DFT results

Compound & Space group & Method & Surface energy per unit area [J/m^2] \\
\hline
ZnSr$_2$O$_3$(10$\bar{1}$) surface & No. 15 & DFT (r2SCAN) & 0.74 \\
Ga$_2$MnO$_4$(111) surface & No. 91 & r2SCAN+U & 1.41 \\